Calculated properties

hexagonal WTeSe (P6₃mc) was studied in r2SCAN+rVV10, where its computed Eg equals 0.94 eV.
Within HSE06, RbVCl6 (F-43m) is found to have a computed Eg of 1.92 eV.
MnWI5 (Cmme) was studied in r2SCAN+U+rVV10, where its computed Eg equals 2.78 eV.
Within HSE06, rhombohedral TlCdF₃ (R3m) is found to have a computed Eg of 5.28 eV.